DFT results

clean (100) surface of TiN, reaction Mo(MeCp)(CO)2(NO) → O* + C8H7MoNO2* (Mo(MeCp)(CO)2(NO) = dicarbonyl(methylcyclopentadienyl)(nitrosyl)molybdenum) at a full inhibitor layer of aniline (bound by aniline → C6H6N* + ½ H2; 4.5 per nm²), at a gas pressure of 10 Pa, in a 1.78 nm² simulation cell | transition-state theory on r2SCAN+rVV10 (remark: not checked against measurements; from a constrained structure, not a true saddle; with estimated vibrations) | log10 of the reactive sticking probability at 250 °C: -36.0
(001)-oriented monoclinic HfO₂ with an aminated surface of 3.8 NH₂ bridges and 3.8 OH bridges per nm², reaction [C6H6N]* + HfCl4 → Cl* + [C6H6N]HfCl3 at a full inhibitor layer of aniline (bound by aniline + NH2* → C6H6N* + NH3; 3.8 per nm²), at a gas pressure of 10 Pa, in a 1.06 nm² simulation cell | transition-state theory on HSE06-D3(BJ)//r2SCAN+rVV10 (remark: not checked against measurements; no saddle was found; the products lie above the transition state; the slab has a lower form; with estimated vibrations) | log10 of the reactive sticking probability at 250 °C: -10.0